LiYMgWO6 (P21) was studied in a switching path (energies and Berry phases in r2SCAN), where its intrinsic ferroelectric switching field E_sw equals 26.0 MV/cm. Within a switching path (energies and Berry phases in r2SCAN), ordered K0.5Na0.5NbO3 (Pm) is found to have an intrinsic ferroelectric switching field E_sw of 6.7 MV/cm. AgHg2BS4 (Pmn21) was studied in a switching path (energies and Berry phases in r2SCAN), where its intrinsic ferroelectric switching field E_sw equals 25.5 MV/cm.